DFT results

r2SCAN+rVV10 with HSE06 band edges gives vanadium substituting for gallium in monoclinic BiIn<sub>2</sub>GaS<sub>6</sub> (No. 11) an emission width at 300 K (electron capture at charge +1) of 0.41 eV.
PBE0 predicts that the (Zn<sub>Sn</sub>–Ga<sub>Sn</sub>) defect complex in tetragonal rutile SnO<sub>2</sub> (remark: the host may rearrange around Ga_Sn–Zn_Sn(0); the host may rearrange around Ga_Sn–Zn_Sn(-1)) has a transition level above valence band (0/-1) of 1.65 eV.
DFT (r2SCAN) gives the (021) surface plane of orthorhombic CaNi<sub>2</sub>O<sub>3</sub>(O<sub>2</sub>) (No. 59) (outermost layer 2 O, subsurface O) a computed gap at face of 0.35 eV.
DFT (r2SCAN) gives the (V<sub>Ca</sub>–V<sub>Ca</sub>) defect complex in fluorite CaF<sub>2</sub> (remark: v_Ca–v_Ca(-3) may not be converged; v_Ca–v_Ca(-4) may not be converged) a transition level above valence band (-3/-4) of 2.69 eV.
DFT (r2SCAN) gives migration of the fluorine interstitial in SiC (3C, q = -1) (remark: At the lowest form or the saddle a carrier is only weakly bound, and spreads over much of the supercell; At the highest saddle the closed shell isn't the lowest electronic state; this method missed its lab check) a migration barrier (in all three dimensions) of 2.77 eV.
DFT (r2SCAN) gives orthorhombic MnTaV<sub>2</sub>O<sub>8</sub> (No. 65) a volume of 10.3 Å³/atom.
r2SCAN with HSE06 band edges predicts that vanadium substituting for bismuth in beta-AgBiSe<sub>2</sub> (under the most favorable growth conditions for the defect) has a formation energy with Fermi level in mid gap of 0.87 eV.
r2SCAN with HSE06 band edges predicts that Sb on Ge's site in ZnAl2GeN4 (I-42m) (in equilibrium with the phases into which the crystal would decompose) has a formation energy with Fermi level in mid gap of 2.25 eV.
hybrid DFT (HSE06) gives a disordered solid solution of ZrTeS (No. 164) a least direct gap at the points calculated of 1.26 eV.
r2SCAN+rVV10 gives rhombohedral CaLaPS (10-17) (No. 160) (outermost layer a half layer of Ca, subsurface S, from the bulk band edges) an ionization potential of 3.87 eV.
hybrid DFT (HSE06) gives V<sub>Ca</sub> in trigonal SrCa<sub>2</sub>P<sub>2</sub> (No. 164) a transition level above valence band (+4/+3) of 0.27 eV, a transition level below conduction band (+4/+3) of 2.05 eV, a transition level above valence band (+3/+2) of 0.34 eV, a transition level below conduction band (+3/+2) of 1.98 eV, a transition level above valence band (+2/-2) of 0.68 eV and a transition level below conduction band (+2/-2) of 1.64 eV.
r2SCAN+rVV10 with HSE06 band edges predicts that Rb on In's site in Cs2RbInP2 (Ibam) (in the growth that favours it most) (remark: further charges may be stable) has a formation energy with Fermi level at valence band top (charge +2) of 2.03 eV, a formation energy with Fermi level at valence band top (charge +1) of 2.10 eV, a formation energy with Fermi level at valence band top (charge 0) of 2.56 eV, a formation energy with Fermi level at valence band top (charge -1) of 2.94 eV and a formation energy with Fermi level at valence band top (charge -2) of 3.92 eV.
DD-RSH-CAM gives Sb<sub>Ge</sub> in orthorhombic Mg<sub>2</sub>GeO<sub>4</sub> (No. 62) a transition level above valence band (+1/0) of 5.35 eV, a transition level below conduction band (+1/0) of 2.27 eV, a transition level above valence band (0/-1) of 6.11 eV and a transition level below conduction band (0/-1) of 1.51 eV.
r2SCAN with HSE06 band edges predicts that B vacancy in KZn2(BO3)Cl2 (R32) has a zero phonon line (hole capture at charge -2) of 2.93 eV, a relaxation energy (hole capture at charge -2) of 1.70 eV, a mean phonon energy (hole capture at charge -2) of 19 meV, a lower bound on the Huang Rhys factor (hole capture at charge -2) of 88.4, a classical barrier to nonradiative capture (hole capture at charge -2) of 0.22 eV and an emission peak if radiative (hole capture at charge -2) of 1.23 eV.
PBE0 predicts that the (V<sub>O</sub>–V<sub>Hf</sub>) defect complex in ferroelectric orthorhombic HfO<sub>2</sub> (remark: the host may rearrange around v_Hf–v_O(0); v_Hf can rearrange into a lower defect) has a binding energy (positive if they attract) (v_Hf(-2) + v_O(+2) → v_Hf–v_O(0)) of 2.24 eV.
DD-RSH-CAM predicts that vanadium on the scandium site in monoclinic ScVO<sub>2</sub>(SeO<sub>3</sub>)<sub>2</sub> (No. 14) (remark: further charges may be stable) has a transition level above valence band (+1/0) of 1.82 eV, a transition level below conduction band (+1/0) of 3.93 eV, a transition level above valence band (0/-1) of 2.68 eV and a transition level below conduction band (0/-1) of 3.07 eV.
hybrid DFT (HSE06) predicts that anti-Ruddlesden-Popper Ba<sub>4</sub>Sb<sub>2</sub>O (103) (outermost layer a half layer of Ba, subsurface Sb, from the bulk band edges) has an ionization potential of 2.05 eV.
DFT (r2SCAN) gives tetragonal Zr<sub>2</sub>NbPd (001) (No. 123) (outermost layer Pd, subsurface Zr) a work function of 4.34 eV.
hybrid DFT (HSE06) predicts that Te<sub>Ga</sub> in chalcopyrite CuGaTe<sub>2</sub> (No. 122) (remark: further charges may be stable) has a transition level above valence band (+1/0) of 0.31 eV, a transition level below conduction band (+1/0) of 1.08 eV, a transition level above valence band (0/-1) of 0.61 eV, a transition level below conduction band (0/-1) of 0.78 eV, a transition level above valence band (-1/-3) of 1.32 eV and a transition level below conduction band (-1/-3) of 0.07 eV.
DFT (r2SCAN) gives the (101) surface of Eu2Ge (Pnma) (ending in Ge over Eu) a moment within spheres of topmost atoms (Eu) of 6.96 μB.
r2SCAN+rVV10 gives HgGeBr4 (C2/m) an energy above hull of 59 meV/atom, a cohesive energy of 2.31 eV/atom, a density of 5.61 g/cm³ and a formation energy with spin-orbit coupling of -0.519 eV/atom.
DFT (r2SCAN) gives the (01-18) surface of ZrNb3C4 (R-3m) (ending in ZrNb3C4 over ZrNb3C4) a work function of 3.48 eV.
hybrid DFT (HSE06) predicts that F<sub>i</sub> in monoclinic SnPO<sub>3</sub>F (No. 14) has a transition level above valence band (+1/-1) of 1.75 eV and a transition level below conduction band (+1/-1) of 2.71 eV.
DFT (r2SCAN) predicts that monoclinic CoMn<sub>4</sub>O<sub>8</sub> (100) (No. 12) (outermost layer 2 O, subsurface 2 Mn) has a work function of 5.86 eV.